Within PET-OMat-S (machine-learned potential), orthorhombic WCoIr in Imma (remark: doubtful: the cell and its end members may not have kept one structure) is found to have a WCo2–WIr2 mixing energy (Fd-3m endmembers as reference) of -112.0 meV per atom.